{"compound": "HfGe4SiN8", "space_group": "R3m, #160", "system": "phosphorus-for-nitrogen substitution (next to 1 Si), sublattice concentration 1/32", "method": "HISS", "calculated widest gap near the Fermi level [eV]": 1.962, "calculated gap between filled and empty levels [eV]": 1.962}